When BrCY (space group C2/m) is calculated with vdW-DF-cx, the DOS within ~0.4 eV of EF is 0.261 states/eV per atom.
When the neutral H interstitial in Cu3Sn (space group P63/mmc) (supercell size: 24 atoms) is calculated with r²SCAN, the DOS within ~0.4 eV of EF is 0.250 states/eV per atom.
When MnFeNi (space group P3m1) is calculated with r²SCAN, the DOS within ~0.4 eV of EF is 1.305 states/eV per atom.
When C3N4Nb2Ti5 (space group R3m) is calculated with LAK, the DOS within ~0.4 eV of EF is 0.325 states/eV per atom.
When the neutral H interstitial in SiTi (space group Cmmm) (supercell size: 32 atoms) is calculated with r²SCAN, the DOS within ~0.4 eV of EF is 0.529 states/eV per atom.
When AsIn2N (space group P3m1) is calculated with r²SCAN, the DOS within ~0.4 eV of EF is 0.150 states/eV per atom.
We ran WC on N11Re36Se (space group R32) and found that its DOS within ~0.4 eV of EF is 0.431 states/eV per atom.
We ran GGA-PBE on a neutral Zr vacancy in rock-salt ZrN (space group Fm-3m) (32-atom cell) and found that its DOS within ~0.4 eV of EF is 0.325 states/eV per atom.
We ran GGA-PBEsol on Ag2Co2Ge3Si (space group Pm) and found that its DOS within ~0.4 eV of EF is 0.438 states/eV per atom.
We ran LDA on Pt substituting for Ir in cubic Laves phase Ir2Sc (doped with 6.25% platinum) and found that its DOS within ~0.4 eV of EF is 0.782 states/eV per atom.
When Sb substituting for Ta in a sheet of Se4TaW (doped with 12.5% antimony) is calculated with GGA-PBE, the DOS within ~0.4 eV of EF is 0.403 states/eV per atom.
When P substituting for S (next to 3 Mo) in MoS4Ta (space group P-6m2) (site fraction 1/16) is calculated with PBE+D3(BJ) (remark: doubtful), the DOS within ~0.4 eV of EF is 0.440 states/eV per atom.
When Hf3W3BiSb (space group R3) is calculated with GGA-PBEsol, the DOS within ~0.4 eV of EF is 0.581 states/eV per atom.
We ran r²SCAN on SnGe (space group F-43m) and found that its DOS within ~0.4 eV of EF is 0.036 states/eV per atom, its G_Hill is 36.16 GPa, its modulus of elasticity (Hill average) is 88.89 GPa, its elastic stiffness c11 is 89.07 GPa, its elastic stiffness c12 is 37.48 GPa and its elastic stiffness c44 is 45.35 GPa.
When Cd substituting for In (next to 6 Sb) in InSb (space group Cmcm) (site fraction 1/12) is calculated with GGA-PBE, the DOS within ~0.4 eV of EF is 0.405 states/eV per atom.
When Ga2Sr (space group P6/mmm) is calculated with vdW-DF-C09, the DOS within ~0.4 eV of EF is 0.414 states/eV per atom.
We ran SCAN on a neutral Ca antisite on the Sc site in CaPt4Sc (space group F-43m) (supercell size: 24 atoms) and found that its DOS within ~0.4 eV of EF is 0.633 states/eV per atom.
When a neutral Ge antisite on the C site (site 1 of 5) in C5GeSi6 (space group P1) (supercell size: 24 atoms) is calculated with GGA-PBE, the DOS within ~0.4 eV of EF is 0.122 states/eV per atom.
We ran r²SCAN on H substituting for N in N2NbTa (space group P-6) (site fraction 1/18) and found that its DOS within ~0.4 eV of EF is 0.177 states/eV per atom.
When HfWZr4Ti2N8 (space group I4/mmm) is calculated with GGA-PBEsol, the DOS within ~0.4 eV of EF is 0.403 states/eV per atom.
When KNa (space group Pm-3m) is calculated with r²SCAN, the DOS within ~0.4 eV of EF is 0.571 states/eV per atom.
When CoFe (space group Pm-3m) is calculated with r²SCAN (remark: doubtful), the DOS within ~0.4 eV of EF is 0.388 states/eV per atom and the spin polarization near the Fermi level is -34.62 %.
We ran GGA-PBE on Mg2Pb (space group Fm-3m) (remark: doubtful) and found that its DOS within ~0.4 eV of EF is 0.165 states/eV per atom.
We ran GGA-PBE on Si substituting for Al in C11b AlCr2 (space group I4/mmm) (site fraction 1/9) and found that its DOS within ~0.4 eV of EF is 0.791 states/eV per atom.